- niobium monosulfide in P-6m2: DFT-PBEsol rigidity modulus 108 GPa, elastic modulus 275 GPa
- KNa2ErI6 in C2: r2SCAN+rVV10 rigidity modulus 7 GPa, elastic modulus 17 GPa